First-principles data

optB86b-vdW gives tetragonal perovskite PbVO3 (spin polarisation off) a calculated band gap of 0.0 eV.
r2SCAN meta-GGA gives LiMo3S6 [P-3m1, trigonal] (1.5 GPa) a calculated band gap of 0.0 eV.
revPBE gives 3C-GaP (biaxially strained by -2% in the (110) plane) a calculated band gap of 1.3 eV. Experiment gives unstrained GaP (zincblende, F-43m) a band gap of 2.25 eV (300 K).
HSE06 hybrid DFT gives Ca2TiSnO6 [P4mm, tetragonal] a calculated band gap of 3.6 eV.
rSCAN gives ordered Ba0.5Sr0.5HfO3 [Fm-3m, cubic] a calculated band gap of 4.3 eV.
GW (G0W0 from PBEsol) predicts that AlTaO4 [Cmmm, orthorhombic] has a calculated band gap of 3.6 eV.
DFT-LDA predicts that α-CsSb has a calculated band gap of 0.6 eV. In the lab, CsSb (P212121) shows a band gap of 0.8 eV.
HSE06@PBE gives ordered Mg0.25Cd0.5Zn0.25S [P3m1, trigonal] (+2% uniaxial deformation along [1-100], cell otherwise fixed) a calculated band gap of 2.4 eV.